Within LDA, substitutional selenium on the germanium site (Se(Ge)) in chalcopyrite As2GeMg (1 in 8) (remark: doubtful: it includes the strain energy of another functional's geometry) is found to have a substitution energy of 1.73 eV. Within HSE06, substitutional gallium on the germanium site (Ga(Ge)) in β-GeO8P2Sr (1 in 4) (remark: doubtful: it includes the strain energy of another functional's geometry) is found to have a substitution energy of 2.13 eV. Within r2SCAN, substitutional fluorine on the oxygen site (F(O)) (next to 2 Ru) in Ba2O6RuTi (P4/mmm) (1 in 18) is found to have a substitution energy of -1.10 eV. Pb substituting for Ag in Ag2O3 (Fdd2) (1 in 12) was studied in r2SCAN, where its substitution energy equals -2.41 eV. Within PBEsol, substitutional germanium on the oxygen site (Ge(O)) in ilmenite MgO3Ti (1 in 24) is found to have a substitution energy of 9.76 eV. Substitutional palladium on the lithium site (Pd(Li)) in BLiMnO3 (P-6) (1 in 6) was studied in r²SCAN+rVV10 (remark: not the ground state), where its substitution energy equals 5.02 eV. Within r²SCAN+rVV10, substitutional silver on the cadmium site (Ag(Cd)) in CdPb3SSe3 (P1) (1 in 4) (remark: doubtful: it includes the strain energy of another functional's geometry) is found to have a substitution energy of 1.52 eV. Within PET-OMat-S+D3(BJ) (machine-learned potential), substitutional bismuth on the tin site (Bi(Sn)) in CdCu2S3SeSn (Cm) (1 in 4) is found to have a substitution energy of 1.11 eV. Bi substituting for S in PtRh2S4 (I41/amd) (1 in 16) was studied in PBEsol, where its substitution energy equals 1.16 eV. Substitutional bromine on the selenium site (Br(Se)) in AgAlGeSe4 (I-4) (1 in 20) was studied in MACE-MPA-0 (machine-learned potential), where its substitution energy equals -0.15 eV. Within r2SCAN, Cu substituting for Au in Nb3Au (P4/mmm) (1 in 8) is found to have a substitution energy of 0.73 eV. Substitutional tin on the tantalum site (Sn(Ta)) (next to 12 Co and 4 Ta) in Co8Ta3Ti (P-4m2) (1 in 6) was studied in optB88-vdW (remark: doubtful: it includes the strain energy of another functional's geometry), where its substitution energy equals 0.84 eV.